r²SCAN predicts that AlAgLi4 in Immm, orthorhombic has a volume per atom of 16.0 Å³/atom.
r²SCAN predicts that Bi3O3(PO4) in C2/m has a volume per atom of 14.7 Å³/atom.
r²SCAN predicts that RhMo3V4 in Pmmm, orthorhombic has a volume per atom of 14.1 Å³/atom.
r²SCAN gives GaCo6MgC2 in Fm-3m, cubic a volume per atom of 10.5 Å³/atom.
r²SCAN gives Zn6Mn2Ge in C2/m, monoclinic a volume per atom of 14.3 Å³/atom.
r2SCAN+U+rVV10 predicts that FeFr3Br5 in Ibam, orthorhombic has a volume per atom of 39.8 Å³/atom.
r²SCAN predicts that Al3PdZr3Ge2 in P-62m, hexagonal has a volume per atom of 17.5 Å³/atom.
r²SCAN gives Y3Si in Pnma, orthorhombic a volume per atom of 28.1 Å³/atom.